Computed values

We ran DFT-PBEsol on Ti4N4SO (Cm) and found that its enthalpy of formation is -1.60 eV/atom.

We ran DFT (r2SCAN) on the (001) surface of B19 WIr (Pmma) (9.7 Å film) and found that its workfunction is 5.15 eV.

We ran DFT-PBEsol on a (010) slab of tantalum pentoxide (Ta2O5) (Pmmn) (film thickness 19.5 Å) and found that its γ_surf is 0.74 J/m^2.

When AlScInN3 (Cm) is calculated with PET-OMat-S+D3(BJ) (machine-learned potential), the volume is 13.3 Å^3/atom.

When Co5Ge2Si3 (C2/m) is calculated with DFT (r2SCAN), the net spin moment is 0.30 μ_B/atom.

We ran DFT-PBE on AgLi2 (R3m) and found that its elastic constant C13 is 14.86 GPa, its elastic constant C33 is 53.30 GPa, its elastic constant C44 is 7.79 GPa, its VRH Poisson's ratio is 0.358, its longitudinal wave velocity of the polycrystalline aggregate is 3.386 km s⁻¹ and its S-wave velocity of the polycrystalline material is 1.594 km s⁻¹.

We ran DFT-PBEsol on the (100) surface of In3Al2As5 (Imm2) (6.3 Å film) and found that its ionization energy is 5.18 eV.

We ran MACE-MPA-0 (machine-learned potential) on TaHfC2 (110) (P4/mmm) (film thickness 9.0 Å) and found that its γ_surf is 1.94 J/m^2.

When the neutral Ni vacancy in Al4NiPt3 (R3) (supercell size: 32 atoms, reference: pure elements) is calculated with DFT-PBEsol, the defect formation energy is 1.24 eV.

We ran DFT-PBE on InAl5N3P3 (P31m) and found that its density is 3.325 g/cm³, its avg. NN distance rNN is 2.073 Å, its cell length a is 6.110 Å, its c-axis length is 5.943 Å, its average distance between each Al atom and its closest neighbour is 1.998 Å and its average distance between each In atom and its closest neighbour is 2.235 Å.

We ran AM05+U on Cu substituting for Hf in HfO2 (P42/nmc) (1 in 8) and found that its net spin magnetisation per cell is 3 μB and its largest atomic spin magnetic moment is 0.854 μB.

We ran HSEsol on wurtzite aluminum arsenide and found that its calculated widest gap in the density of states around EF is 2.508 eV and its calculated energy of the lowest unoccupied state relative to the highest occupied state is 2.508 eV. When AlAs (F-43m) is measured, the band gap is 2.16 eV (298 K).

When an atomically thin sheet of GaInSSe (R3m) (1 layer thick) is calculated with PBE+D3(BJ), the calculated VBM–CBM gap is 1.88 eV.

We ran PBE0@PBE on ZnMgO2 (Pmmm) and found that its calculated VBM–CBM gap is 4.76 eV. When Mg0.5Zn0.5O (alloy) is measured, the band gap is 4.5 eV (film, metastable solid solution).

When the (100) surface of Y2O2Te (I4/mmm) (3.9 Å film) is calculated with DFT-PBEsol, the avg. NN distance rNN is 2.273 Å, the extent of the slab's atomic coordinates along the surface normal is 3.049 Å and the minimum nearest-neighbour distance is 2.073 Å.

When a (110) thin film of InAu2Sc (thickness of about 7 Å, with substitution of the outermost Au by Ag) is calculated with DFT (LDA) (remark: doubtful), the DOS within ~0.2 eV of EF is 0.679 states/eV per atom.